DFT results

We ran PBEsol on Al0.75Sc0.25N (wurtzite), O content 6.25% of anion sites, compensating cation vacancies 2.08% of cation sites ((0001) film, 0% biaxial strain, Al35Sc12N45O3 SQS cell, homogeneous polarization switching via the h-BN-like structure) (remark: the same calculation in r2SCAN+rVV10 missed its lab check; real films switch at far lower fields) and found that its ideal coercive field from the steepest point of the switching energy profile, forward is 24.5 MV/cm and its intrinsic coercive field from the maximum slope of the switching path, backward is 23.4 MV/cm.
We ran r²SCAN on wurtzite Al0.67Sc0.33N with Zn on 4.17% of the cation sites and Si on 4.17% of the cation sites (stress-free, one quasi-random Al28Sc16Si2Zn2N48 cell, uniform polarization reversal through the layered hexagonal structure) (remark: the same calculation in r2SCAN+rVV10 missed its lab check; real films switch at far lower fields) and found that its ideal coercive field from the steepest point of the switching energy profile, forward is 13.2 MV/cm and its intrinsic coercive field from the maximum slope of the switching path, backward is 13.4 MV/cm.
When polar orthorhombic (Pca21) HfO2 with Ti on 6.25% of the cation sites (uniform switching with polar-spacer interchange, (001) film, ε_biax = +2%, one quasirandom Hf30Ti2O64 cell) is calculated with LDA (remark: the same calculation in r2SCAN+rVV10 missed its lab check; probably an upper bound; real films switch at far lower fields), the ideal coercive field from the steepest point of the switching energy profile, forward is 35.7 MV/cm and the intrinsic coercive field from the maximum slope of the switching path, backward is 29.6 MV/cm.
When wurtzite-type GaN with lutetium substituted on 33.3% of the cation sites ((0001) film, -3% biaxial strain, Ga32Lu16N48 SQS cell, homogeneous polarization switching via the h-BN-like structure) is calculated with r²SCAN (remark: the same calculation in r2SCAN+rVV10 missed its lab check; real films switch at far lower fields), the ideal coercive field from the steepest point of the switching energy profile, forward is 43.4 MV/cm and the intrinsic coercive field from the maximum slope of the switching path, backward is 44.1 MV/cm.
We ran LDA on HfO2:Ca (Pca2₁, 6.25% cation-site substitution, 3.12% of O sites vacant for charge balance) (uniform switching with polar-spacer interchange, (001) film, ε_biax = +2%, one quasirandom Hf30Ca2O62 cell) (remark: the same calculation in r2SCAN+rVV10 missed its lab check; real films switch at far lower fields) and found that its ideal coercive field from the steepest point of the switching energy profile, forward is 16.4 MV/cm and its intrinsic coercive field from the maximum slope of the switching path, backward is 16.6 MV/cm.
We ran PBEsol on wz-AlN:Li,Si with 12.5% Li and 25% Si as percentages of all cation sites (fully relaxed, one Al30Si12Li6N48 SQS, uniform switching through the layered hexagonal (P6_3/mmc) structure) (remark: the same calculation in r2SCAN+rVV10 missed its lab check; real films switch at far lower fields) and found that its ideal coercive field from the steepest point of the switching energy profile, forward is 26.2 MV/cm and its intrinsic coercive field from the maximum slope of the switching path, backward is 26.2 MV/cm.
When wz-AlN:Sr,Sn with 12.5% Sr and 12.5% Sn as percentages of all cation sites (fully relaxed, one Al36Sr6Sn6N48 SQS, uniform switching through the layered hexagonal (P6_3/mmc) structure) is calculated with r²SCAN (remark: the same calculation in r2SCAN+rVV10 missed its lab check; real films switch at far lower fields), the ideal coercive field from the steepest point of the switching energy profile, forward is 41.5 MV/cm and the intrinsic coercive field from the maximum slope of the switching path, backward is 42.7 MV/cm.
When HfO2:Ag (Pca2₁, 6.25% cation-site substitution, 4.69% of O sites vacant for charge balance) (no applied stress, one quasirandom Hf30Ag2O61 supercell, single-domain homogeneous reversal by way of the T phase (P4_2/nmc)) is calculated with r²SCAN (remark: the same calculation in r2SCAN+rVV10 missed its lab check; the tetragonal structure is no minimum here, so the path may pass by others; real films switch at far lower fields), the ideal coercive field from the steepest point of the switching energy profile, forward is 10.9 MV/cm and the intrinsic coercive field from the maximum slope of the switching path, backward is 5.3 MV/cm.
We ran PBEsol on wz-GaN:Zn,Ti with 8.33% Zn and 8.33% Ti as percentages of all cation sites ((0001) film, 0% biaxial strain, Ga40Zn4Ti4N48 SQS cell, homogeneous polarization switching via the h-BN-like structure) (remark: the same calculation in r2SCAN+rVV10 missed its lab check; real films switch at far lower fields) and found that its ideal coercive field from the steepest point of the switching energy profile, forward is 35.4 MV/cm and its intrinsic coercive field from the maximum slope of the switching path, backward is 34.8 MV/cm.
When polar orthorhombic (Pca21) HfO2 with Y on 3.12% of the cation sites and H on 1.56% of the anion sites (stress-free, one quasi-random Hf31YO63H cell, uniform polarization reversal through the tetragonal structure) is calculated with r²SCAN (remark: the same calculation in r2SCAN+rVV10 missed its lab check; real films switch at far lower fields), the ideal coercive field from the steepest point of the switching energy profile, forward is 17.8 MV/cm and the intrinsic coercive field from the maximum slope of the switching path, backward is 17.1 MV/cm.
We ran LDA on wz-GaN:Ca,Hf with 16.7% Ca and 16.7% Hf as percentages of all cation sites ((0001) film, -2% biaxial strain, Ga32Ca8Hf8N48 SQS cell, homogeneous polarization switching via the h-BN-like structure) (remark: the same calculation in r2SCAN+rVV10 missed its lab check; real films switch at far lower fields) and found that its ideal coercive field from the steepest point of the switching energy profile, forward is 31.4 MV/cm and its intrinsic coercive field from the maximum slope of the switching path, backward is 36.8 MV/cm.
When wurtzite-type AlN with yttrium substituted on 33.3% of the cation sites ((0001) film, -2% biaxial strain, Al32Y16N48 SQS cell, homogeneous polarization switching via the h-BN-like structure) is calculated with r²SCAN+rVV10 (remark: this method missed its lab check; real films switch at far lower fields), the ideal coercive field from the steepest point of the switching energy profile, forward is 39.5 MV/cm and the intrinsic coercive field from the maximum slope of the switching path, backward is 39.3 MV/cm.
When polar orthorhombic (Pca21) ZrO2 with Ce on 12.5% of the cation sites ((001) film at -2% biaxial strain, one quasi-random Zr28Ce4O64 cell, uniform polarization reversal through the tetragonal structure) is calculated with r²SCAN+rVV10 (remark: this method missed its lab check; real films switch at far lower fields), the ideal coercive field from the steepest point of the switching energy profile, forward is 7.4 MV/cm and the intrinsic coercive field from the maximum slope of the switching path, backward is 7.0 MV/cm.
We ran r²SCAN+rVV10 on Hf0.5Zr0.5O2:Er (Pca2₁, 6.25% cation-site substitution, 1.56% of O sites vacant for charge balance) (uniform switching with polar-spacer interchange, (111) film, ε_biax = 0%, one quasirandom Hf15Zr15Er2O63 cell) (remark: this method missed its lab check; real films switch at far lower fields) and found that its ideal coercive field from the steepest point of the switching energy profile, forward is 10.7 MV/cm and its intrinsic coercive field from the maximum slope of the switching path, backward is 9.1 MV/cm.
We ran LDA on wz-AlN:Ca,Zr with 8.33% Ca and 8.33% Zr as percentages of all cation sites ((0001) film, 0% biaxial strain, Al40Ca4Zr4N48 SQS cell, homogeneous polarization switching via the h-BN-like structure) (remark: the same calculation in r2SCAN+rVV10 missed its lab check; real films switch at far lower fields) and found that its ideal coercive field from the steepest point of the switching energy profile, forward is 29.0 MV/cm and its intrinsic coercive field from the maximum slope of the switching path, backward is 27.6 MV/cm.
When O-deficient orthorhombic Pca2_1 Hf0.5Zr0.5O2 with uncompensated vacancies on 3.12% of the O sites ((001) film with ε_xx = ε_yy = -2% in the film plane, one Hf16Zr16O62 SQS supercell, homogeneous reversal via space group Pbcm, O atoms traversing the cation planes) is calculated with PBEsol (remark: the same calculation in r2SCAN+rVV10 missed its lab check; real films switch at far lower fields), the ideal coercive field from the steepest point of the switching energy profile, forward is 18.3 MV/cm and the intrinsic coercive field from the maximum slope of the switching path, backward is 18.0 MV/cm.